Computed values

We ran LAK on orthorhombic zirconium ruthenium phosphide (r²SCAN geometry, b < a < c setting) and found that its product of bulk resistivity and electron mean free path for current along a, with constant mean free path is 21.2 ×10⁻¹⁶ Ω m², its ρ₀λ product along b (constant mean free path approximation) is 18.3 ×10⁻¹⁶ Ω m², its ρλ along the c axis at constant λ is 14.3 ×10⁻¹⁶ Ω m² and its resistivity-mean free path product ρλ in the constant-λ approximation (from the orientationally averaged conductivity) is 17.5 ×10⁻¹⁶ Ω m². We ran LAK on interstitial hydrogen in an a-HfO2 stack contacted on both sides by TiN(001) electrodes, with an O excess of 5.2 nm⁻² (distance to the outermost electrode plane 2.4 Å, interface 1, sheet density 8.6×10¹³ cm⁻²) (remark: one site in one model; only its sign was checked against measurements) and found that its electron barrier shift (positive for an increase in effective work function) is -0.08 eV. We ran HSE06-D3(BJ)//r²SCAN+rVV10 with a ωB97M-V cluster correction on the etch step (*Si)Si(OH)3 + H2O(g) + H2O(g) → *SiH + H2O(g) + Si(OH)4(g) (H2O breaking the last Si-Si back bond, with a second H2O as the proton's relay; once the site has reacted with 2 H2O) on hydrogen-terminated silicon (111) with one Si-H bond per top-layer atom (A_cell = 1.15 nm²) (remark: r2SCAN+rVV10 missed its lab check on barriers; may include the relief of strain in an etched pit) and found that its back-reaction barrier from an intermediate is 2.59 eV. We ran HSE on N_i in monoclinic HfZrO4 (HZO) (space group Pc) (polar orthorhombic phase, Hf and Zr in alternate (001) planes, charge +2, spin 1/2, about C1 symmetry, nucleus: Hf with 7 O at 1.97 to 2.27 Å and 1 N at 2.37 Å, 2.37 Å from the atom with the most spin) and found that its Voronoi atomic spin population ρ is 0.014 electrons and its integrated d spin density inside the atomic PAW sphere is 0.010 electrons. We ran LDA on PBEsol geometries on randomly placed Ti vacancies in TiSi2 (space group Fddd) (6.2 per 100 lattice sites, or 19% of the Ti sites) and found that its density of states at the Fermi level is 0.44 states/(eV atom). We ran r²SCAN+rVV10 on one Pd atom on free-standing pristine graphene, at 4% biaxial tension (remark: this method missed its lab check) and found that its E_bind at the most favourable binding site, free-atom reference, positive when bound is 1.79 eV, its ETS − E_free atom for penetration through the sheet is 7.53 eV, its ΔE at the most stable site vs. bulk Pd is 2.65 eV and its saddle-point energy for Pd permeation through the sheet, relative to bulk Pd is 11.97 eV. We ran RPBE//rev-vdW-DF2 on the reaction Al(C2H5)3Cl* + Ti(CH3)Cl2* → Al(C2H5)2Cl* + Ti(C2H5)(CH3)Cl2* on Al-terminated Al3Ti(110) (remark: the saddle is only one stage's, and another may be higher; the barrier may be too low, as DFT didn't follow the whole path; DFT didn't follow the whole path) and found that its activation energy relative to the separately adsorbed reactants is 0.85 eV. We ran rev-vdW-DF2 on the reaction tmeda* → CH3N(CH2)CH2CH2N(CH3)CH3* + H* on Al/Co-terminated CoAl(110) (tmeda: tetramethylethylenediamine) (remark: not checked against measurements) and found that its ΔE of reaction with adsorbates at infinite separation is -0.42 eV. When Al_i in orthorhombic Si2CN4 (silicon carbodiimide nitride) (space group Aea2) is calculated with r²SCAN with HSE06 band edges (remark: a lower state may be missing; a further charge may be stable), the q_max (stable charge states) is 3 e. When the gas-phase ligand exchange MoF5 + BH3 → MoHF4 + BH2F is calculated with PBE0-D3(BJ)//ωB97X-D3(BJ) (remark: not checked against measurements), the molar reaction enthalpy ΔrH at T = 298 K is -60.9 kJ/mol. We ran r²SCAN + T-matrix and Boltzmann transport on Sn_Si in 4H-silicon carbide (4H polytype, Si(h) site, q = 0, defect concentration 1×10²⁰ cm⁻³) (remark: this method missed its lab check) and found that its avg. phonon-defect scattering rate (ΔM only, f = 2 THz) is 0.96 ns⁻¹, its avg. phonon-defect scattering rate (ΔM only, f = 3 THz) is 7.5 ns⁻¹, its avg. phonon-defect scattering rate (ΔM only, f = 4 THz) is 53 ns⁻¹, its avg. phonon-defect scattering rate (ΔM only, f = 6 THz) is 340 ns⁻¹, its avg. phonon-defect scattering rate (ΔM only, f = 8 THz) is 80 ns⁻¹ and its avg. phonon-defect scattering rate (ΔM only, f = 12 THz) is 65 ns⁻¹. We ran harmonic transition-state theory on optB88-vdW//rev-vdW-DF2 on the reaction NH2* + O* → NH* + OH* on Mo/N-terminated β-Mo2N(001) (remark: the same calculation in rev-vdW-DF2 missed its lab check on barriers) and found that its common logarithm of the rate constant of the forward reaction in s⁻¹ per site, at 200 °C and unit coverages is 2.4, its common logarithm of the rate constant of the forward reaction in s⁻¹ per site, at 300 °C and unit coverages is 4.2, its common logarithm of the rate constant of the forward reaction in s⁻¹ per site, at 400 °C and unit coverages is 5.5 and its log10 of the reverse rate constant in s⁻¹ at 300 °C, per site at unit coverages is 4.9. We ran r²SCAN+rVV10//rev-vdW-DF2 on the reaction chd* → cyclo[CH2CHCHCHCHCH]* + H* on Si-terminated tetragonal WSi2(112) (chd: 1,3-cyclohexadiene) (remark: not checked against measurements) and found that its ΔE of reaction with adsorbates at infinite separation is 0.01 eV. When single silver atom on free-standing graphene with a C monovacancy under a 2% biaxial tensile strain is calculated with RPBE on r²SCAN+rVV10 geometries (remark: not checked against measurements), the penetration barrier through the sheet from the landing site is 2.63 eV. When the reaction CHCCHCHC* → CCHCHC* + CH* on Co(0001) is calculated with harmonic transition-state theory on optB88-vdW//rev-vdW-DF2 (remark: the same calculation in rev-vdW-DF2 missed its lab check on barriers), the log10 kf(200 °C) in s⁻¹ is 0.9, the log10 kf(300 °C) in s⁻¹ is 3.0, the log10 kf(400 °C) in s⁻¹ is 4.5 and the log10 of the reverse rate constant in s⁻¹ at 300 °C, per site at unit coverages is 6.4. When BO adsorbed on Al-terminated γ-TiAl(110) is calculated with rev-vdW-DF2 (remark: this method missed its lab check), the energy of formation from BH3(g), H2O(g) and H2(g) is -2.19 eV.